DFT results

Zn<sub>3</sub>Rh (Pm-3m)
functional: r²SCAN
ħω_p: 6.79 eV
root-mean-square Fermi velocity: 7.11 ×10⁵ m/s
ρ<sub>0</sub> × λ: 7.84 ×10⁻¹⁶ Ω m²

AlSc<sub>4</sub>C<sub>2</sub>S (P-6m2)
functional: r²SCAN
ħω_p: 3.11 eV
root-mean-square Fermi velocity: 4.57 ×10⁵ m/s
ρ<sub>0</sub> × λ: 32.5 ×10⁻¹⁶ Ω m²
lowest plasma frequency ω<sub>p</sub>: 0.15 eV
Drude plasma energy (maximum over directions): 3.81 eV
ρ × λ (best axis): 21.7 ×10⁻¹⁶ Ω m²

PtLa<sub>3</sub>Se<sub>2</sub> (Immm)
functional: r²SCAN+rVV10
ħω_p: 2.74 eV
root-mean-square Fermi velocity: 3.11 ×10⁵ m/s
ρ<sub>0</sub> × λ: 22.1 ×10⁻¹⁶ Ω m²
lowest plasma frequency ω<sub>p</sub>: 2.26 eV
Drude plasma energy (maximum over directions): 3.49 eV
ρ × λ (best axis): 14.9 ×10⁻¹⁶ Ω m²

Ca2Pd4GaSb3 (P-4m2)
functional: r²SCAN
ħω_p: 4.82 eV
root-mean-square Fermi velocity: 6.35 ×10⁵ m/s
ρ<sub>0</sub> × λ: 13.9 ×10⁻¹⁶ Ω m²
lowest plasma frequency ω<sub>p</sub>: 4.29 eV
Drude plasma energy (maximum over directions): 5.07 eV
ρ × λ (best axis): 12.2 ×10⁻¹⁶ Ω m²

Co<sub>2</sub>Fe<sub>8</sub>Si (C2/m)
functional: r²SCAN
ħω_p: 4.64 eV
root-mean-square Fermi velocity: 4.53 ×10⁵ m/s
ρ<sub>0</sub> × λ: 12.7 ×10⁻¹⁶ Ω m²
lowest plasma frequency ω<sub>p</sub>: 4.55 eV
Drude plasma energy (maximum over directions): 4.74 eV
ρ × λ (best axis): 11.8 ×10⁻¹⁶ Ω m²

In<sub>7</sub>Ag<sub>5</sub>Ca (Imm2)
functional: r²SCAN
ħω_p: 4.83 eV
root-mean-square Fermi velocity: 8.13 ×10⁵ m/s
ρ<sub>0</sub> × λ: 18.4 ×10⁻¹⁶ Ω m²
lowest plasma frequency ω<sub>p</sub>: 4.79 eV
Drude plasma energy (maximum over directions): 4.87 eV
ρ × λ (best axis): 17.8 ×10⁻¹⁶ Ω m²

CuNiSe2 (P-1)
functional: r²SCAN
ħω_p: 1.93 eV
root-mean-square Fermi velocity: 2.70 ×10⁵ m/s
ρ<sub>0</sub> × λ: 38.4 ×10⁻¹⁶ Ω m²
lowest plasma frequency ω<sub>p</sub>: 1.55 eV
Drude plasma energy (maximum over directions): 2.29 eV
ρ × λ (best axis): 29.8 ×10⁻¹⁶ Ω m²

Fe<sub>6</sub>Nb<sub>2</sub>B (I4/mmm)
functional: r²SCAN
ħω_p: 2.33 eV
root-mean-square Fermi velocity: 1.82 ×10⁵ m/s
ρ<sub>0</sub> × λ: 18.1 ×10⁻¹⁶ Ω m²
lowest plasma frequency ω<sub>p</sub>: 2.31 eV
Drude plasma energy (maximum over directions): 2.35 eV
ρ × λ (best axis): 17.5 ×10⁻¹⁶ Ω m²

LaNi2Si (P63/mmc)
functional: r²SCAN
ħω_p: 4.52 eV
root-mean-square Fermi velocity: 4.88 ×10⁵ m/s
ρ<sub>0</sub> × λ: 12.8 ×10⁻¹⁶ Ω m²
lowest plasma frequency ω<sub>p</sub>: 2.66 eV
Drude plasma energy (maximum over directions): 5.21 eV
ρ × λ (best axis): 9.69 ×10⁻¹⁶ Ω m²

IrNi<sub>5</sub> (C2/m)
functional: r²SCAN
ħω_p: 5.07 eV
root-mean-square Fermi velocity: 3.18 ×10⁵ m/s
ρ<sub>0</sub> × λ: 8.16 ×10⁻¹⁶ Ω m²
lowest plasma frequency ω<sub>p</sub>: 4.71 eV
Drude plasma energy (maximum over directions): 5.47 eV
ρ × λ (best axis): 7.05 ×10⁻¹⁶ Ω m²

Ga<sub>3</sub>Ge (I4/mmm)
functional: r²SCAN
ħω_p: 11.18 eV
root-mean-square Fermi velocity: 15.3 ×10⁵ m/s
ρ<sub>0</sub> × λ: 6.27 ×10⁻¹⁶ Ω m²
lowest plasma frequency ω<sub>p</sub>: 11.09 eV
Drude plasma energy (maximum over directions): 11.37 eV
ρ × λ (best axis): 6.15 ×10⁻¹⁶ Ω m²

Ta<sub>4</sub>BTe<sub>8</sub> (Pbam)
functional: r²SCAN+rVV10
ħω_p: 1.86 eV
root-mean-square Fermi velocity: 3.65 ×10⁵ m/s
ρ<sub>0</sub> × λ: 61.2 ×10⁻¹⁶ Ω m²
lowest plasma frequency ω<sub>p</sub>: 0.78 eV
Drude plasma energy (maximum over directions): 2.97 eV
ρ × λ (best axis): 26.6 ×10⁻¹⁶ Ω m²